First-principles data

## KNa2Au3As2 (R-3m)
N12-SX results
harmonic average of the effective mass of holes over crystal directions: 0.190 m₀

## Sc2InAlGa2N6 (Pm)
PBEsol results
remark: doubtful
harmonic average of the effective mass of holes over crystal directions: 0.687 m₀

## YZnSbS (R3̄m)
HLE17 results
harmonic average of the effective mass of holes over crystal directions: 0.352 m₀

## Ag2Bi2O2SSe (P4mm)
rVV10 results
harmonic average of the effective mass of holes over crystal directions: 0.470 m₀
Voigt–Reuss–Hill shear modulus: 25.79 GPa
Young's modulus (Voigt–Reuss–Hill average): 69.55 GPa
single-crystal elastic constant C11: 130.4 GPa
single-crystal elastic constant C12: 70.67 GPa